| Formula | Symmetry | Case | Theory | Remark | Result | lab value |
|---|---|---|---|---|---|---|
| AuCrO4 (gold chromium oxide) | P-1 | - | r2SCAN+U | without scattering by spins | lattice thermal conductivity along the a axis at 300 K from the Boltzmann transport equation with r2SCAN+U 10.06 W/mK; b-axis κL at 300 K from the phonon BTE with r2SCAN+U 11.74 W/mK; c-axis lattice thermal conductivity at 300 K from the Boltzmann transport equation with r2SCAN+U 10.27 W/mK; largest principal value of the r2SCAN+U BTE lattice thermal conductivity tensor at 300 K 15.14 W/mK; average lattice thermal conductivity of the isotopically pure crystal at 300 K (BTE, r2SCAN+U) 11.43 W/mK | - |
| Zr2ZnC (zirconium zinc carbide) | Cmcm | - | phonons alone in r2SCAN, at 300 K | - | r2SCAN electron mean free path at 300 K, including any spin-orbit correction 6.5 nm; intrinsic (phonon-limited) resistivity ρe-ph at T = 300 K (r²SCAN plus SOC correction, if any) 33.12 μΩ·cm | - |
| Ti4TaC4 (titanium tantalum carbide) | I4/m | - | r2SCAN | - | shear modulus 160 GPa; modulus of elasticity 389 GPa | - |
| ZnAu2O4 (zinc gold oxide) | I41/amd | (001) slab | r2SCAN+U | - | surface energy σ 0.48 J m-2 | - |
| Cu8As (copper arsenide) | I4/mmm | - | r2SCAN+rVV10, from the optical spectrum | - | free-carrier plasma energy 6.33 eV | - |
| Hg3SeS2 | Imm2 | temperature: 300, grain: 20 | HSE06 | - | lattice thermal conductivity along the most conductive direction at 300 K from the Boltzmann transport equation with HSE06 1.04 W/mK; average isotopically pure lattice thermal conductivity at 300 K (BTE, HSE06) 1.01 W/mK; four-phonon scattering fraction for heat-carrying phonons at 300 K (BTE, HSE06) 49.9 %; HSE06 BTE mean free path Λ50 at 50% thermal conductivity accumulation at 300 K 22.0 nm; BTE-calculated a-axis lattice thermal conductivity κL at T = 300 K at the HSE06 level 0.99 W/mK; κL along b at 300 K (BTE, HSE06) 0.98 W/mK | - |
| K-Na-In compound KNa8In4 | I4/mmm | - | r2SCAN | - | r2SCAN square-wire resistivity ρ (w = 8 nm, T = 300 K, any SOC correction included) 15.6 μΩ·cm; electron transport relaxation time τtr at 300 K (Drude model, r2SCAN, incl. any SOC correction) 11.3 fs; phonon-limited electrical resistivity at 77 K from the Ziman formula 4.13 μΩ·cm; r2SCAN plasma energy including any spin-orbit correction 4.85 eV; temperature coefficient of the phonon-limited resistivity at 300 K (r2SCAN, with any spin-orbit correction) 0.340 % per K; r2SCAN electrical resistivity anisotropy ratio (max/min, including any SOC correction) 4.53 | - |
| TmAl2Ge2 (thulium aluminum germanide) | P-3m1 | - | r2SCAN | - | heat of formation -0.45 eV atom⁻¹ | - |
| orthorhombic perovskite BaCeO3 | Pnma | - | r2SCAN | - | shear modulus 51 GPa; modulus of elasticity 133 GPa | - |
| ordered MgSe0.5S0.5 | R-3m | temperature: 300 | r2SCAN+rVV10 | - | κph ∥ c (300 K, BTE, r2SCAN) 6.01 W/mK | - |
| Al4GeSb2Te | I-42m | - | HSE06+D3 | - | heat of formation -0.18 eV atom⁻¹ | - |
| Ag2HgSnTe2S2 | C2 | - | HSE06 | - | calculated direct gap Eg^dir 0.65 eV | - |
| Fe6GaAl | Cmmm | - | r2SCAN | - | highest magnetic moment on any atom 2.59 Bohr magnetons; magnetization 1.75 T; absolute DOS spin polarization at EF 49 %; E(lowest non-FM order) − E(FM) 44 meV per magnetic atom | - |
| La2TmSi2 | P4/mbm | - | r2SCAN+rVV10 | 4f moments left out | net spin moment 0.00 μB/atom | - |
| Ti-Ta compound Ti2Ta5 | C2/m | - | r2SCAN | - | highest magnetic moment on any atom 0.50 Bohr magnetons; magnetization 0.00 T; absolute DOS spin polarization at EF 0.00 %; E(lowest non-FM order) − E(FM) -12 meV per magnetic atom | - |
| Ni-Os compound Ni5Os2 | C2/c | - | r2SCAN | - | B0 282 GPa | - |
| Pr-Mg-In compound Pr3Mg7In4 | C2/m | - | r2SCAN+rVV10 | - | volumetric mass density 4.90 g cm⁻³; ΔE vs. competing phases 12 meV/atom; density of states at the Fermi energy 0.38 per eV per atom | - |
| Sr2PCl | R-3m | - | r2SCAN+rVV10 | - | shear modulus 23 GPa; modulus of elasticity 57 GPa | - |
| Rb2InTe2 | P21/c | - | r2SCAN+rVV10 | - | volumetric mass density 4.08 g cm⁻³; ΔE vs. competing phases 49 meV/atom; E_coh 2.81 eV atom⁻¹ | - |
| Pb4SnTe5 (lead tin telluride) | R-3m | - | r2SCANh | - | calculated band gap Eg 1.13 eV | Pb0.8Sn0.2Te (alloy, Fm-3m): band gap 0.21 eV (300 K, p-type, near-surface region, from extrapolation of capacitance curve, electrolyte capacitance-voltage) |
| Ca3SnF2 (calcium tin fluoride) | Cmcm | - | r2SCAN | - | heat of formation -2.50 eV atom⁻¹ | - |
| ZrTaC2 | R-3m | - | r2SCAN | - | current spin polarisation (positive for majority spin) 0.00 %; lowest plasma frequency ωp along any direction 6.06 eV; maximum plasma frequency over all directions 6.60 eV; resistivity–mean free path product 10.6 10⁻¹⁶ Ω m²; ρ0λ along the optimal transport axis 9.6 10⁻¹⁶ Ω m²; ρλ figure of merit along the least favorable axis 11.1 10⁻¹⁶ Ω m² | - |
| ZrSnTe4 (zirconium tin telluride) | Cmc21 | - | strained cells' stresses (r2SCAN) | - | longitudinal modulus M passed to AMSET 35 GPa | - |
| Pd6CuTe (palladium copper telluride) | C2/m | - | r2SCAN, from the optical spectrum | - | free-carrier plasma energy 3.78 eV | - |